TaSeTe (P3m1), sheet, 2 layers by rev-vdW-DF2 (remark: doubtful) → work function Φ 4.78 eV
Sn2GeSe3 (P3m1) by DFT-HSE06 → enthalpy of formation -0.31 eV/atom
Hf3Si3N8 (C2), neutral N vacancy (site 4 of 4), 28-atom cell by WC → calculated largest energy gap near the Fermi level 1.240 eV, calculated HOMO-LUMO gap 0.000 eV
Ba2Au5Ga, (100) film, about 10 Å thick (on the ordered crystal's own axes) by DFT-HSE06 → calculated E_gap 0.00 eV
NpTe (Fm-3m), (110) surface, 6.5 Å film by DFT-PBEsol → D(E) averaged from about 0.2 eV below to about 0.2 eV above EF 4.394 states/eV per atom, spin polarization near EF 88.20 %, largest local spin magnetic moment μ_spin 4.037 Bohr magnetons
CuAg3Si2Se6 (P1) by DFT-PBEsol → D(E) averaged from about 0.4 eV below to about 0.4 eV above EF 0.157 states/eV per atom, mixing energy relative to Cu2SiSe3 and Ag2SiSe3 in the Cm structure 4.981 meV atom⁻¹
Ba2SrCaTi4O12 (I4mm) by SevenNet-0 (machine-learned potential) → enthalpy of formation -3.14 eV/atom
low-temperature orthorhombic sodium cyanide (Pmmn), (001) facet, 4.9 Å film by MS1 (remark: doubtful: it includes the strain energy of another functional's geometry) → γ_surf 0.43 J m-2
Sc2SbTe (R3m) by DFT-r2SCAN → D(E) averaged from about 0.2 eV below to about 0.2 eV above EF 0.685 states/eV per atom, Fermi-surface average of vF 2.887 10⁵ m/s
AuCoF6 (P-1), sheet, 1 layer by r2SCAN+rVV10 → ⟨dNN⟩ 1.864 angstrom, thickness between the outermost atoms 2.836 angstrom, lattice parameter a 4.578 angstrom, cell parameter along the b axis 5.490 angstrom
IrAl3 (P42/mnm), (100) surface, 13.1 Å film by DFT-r2SCAN → D(E) averaged from about 0.2 eV below to about 0.2 eV above EF 0.309 states/eV per atom
Ga3Al4P2As5 (R3m), neutral Al on the Ga site (site 1 of 3), 56-atom cell by DFT-PBEsol → calculated largest energy gap near the Fermi level 0.979 eV, calculated HOMO-LUMO gap 0.979 eV